We ran r2SCAN on r2SCAN+rVV10 geometries on a surface Si atom (bonded to 4 O, and to O of the adsorbate; 3.1 Å below the adsorbate-free surface's top heavy atom) beside intact adsorbed BuPO3H2 on amorphous SiO2 with 4.1 F atoms/nm² (surface concentration Γ = 0.69 nm⁻²) (remark: one small patch, and a learned potential made the glass; the surface is metastable, as it has a lower form) and found that its ground-state partial charge on Si from Bader analysis is 3.25 e and its Bader charge on Si in the core-hole state, including the charge of the hole is 3.45 e.
We ran r2SCAN on r2SCAN+rVV10 geometries on a surface Si atom (bonded to 3 N, and to N of the adsorbate; 0.2 Å below the adsorbate-free surface's top heavy atom; one of 2 alike) beside intact adsorbed HfCp(NMe2)3 on bare (0001) β-Si3N4 (surface concentration Γ = 0.67 nm⁻²) (remark: the surface is metastable, as it has a lower form; partly dissociated, with a bond stretched by over 18%; at best metastable, as a reacted form is lower) and found that its ground-state partial charge on Si from Bader analysis is 3.04 e, its Bader charge on Si in the core-hole state, including the charge of the hole is 2.93 e and its range (max − min) of Si 2p3/2 shifts over like atoms in the initial-state approximation is 0.18 eV.
When F on O's site next to Si on Hf's site in HfSiO4 (I41/amd) (charge +1) is calculated with r2SCAN, the q_Bader(Si) for one atom 1.4 Å from the defect center is 3.20 e, the q_Bader(O) for one atom 1.8 Å from the defect center is -1.55 e, the q_Bader(O) averaged over 2 atoms 2.0 Å from the defect center is -1.59 e, the q_Bader(O) for one atom 2.6 Å from the defect center is -1.47 e, the q_Bader(O) for one atom 2.8 Å from the defect center is -1.58 e and the q_Bader(O) for one atom 2.9 Å from the defect center is -1.59 e.
We ran r2SCAN on r2SCAN+rVV10 geometries on a surface Si atom (bonded to 3 Si, and to F of the adsorbate; 1.3 Å below the adsorbate-free surface's top heavy atom) beside reacted XeF2 (split into Xe (with no bond to the surface) and 2 × F (on Si)) on chlorine-passivated Si(111) surface with one Cl per outermost Si atom (surface concentration Γ = 0.87 nm⁻²) (remark: other products may be lower) and found that its ground-state partial charge on Si from Bader analysis is 1.00 e and its Bader charge on Si in the core-hole state, including the charge of the hole is -0.15 e.
We ran r2SCAN on r2SCAN+rVV10 geometries on a Si atom (in Cl4Si2; bonded to 2 Cl and Si, and to O of the surface; one of 2 alike) of reacted Si2Cl6 (split into Cl4Si2 (on La and O) and 2 × Cl (on La)) on bare hexagonal La2O3(0001) (coverage 0.83 per nm²) (remark: other products may be lower; a little less sure, as it converged slowly) and found that its Bader charge on Si in the core-hole state, including the charge of the hole is 1.65 e and its number of electrons gained by the adsorbate on core-hole formation from Bader analysis, which overestimates the charge transfer is 0.34.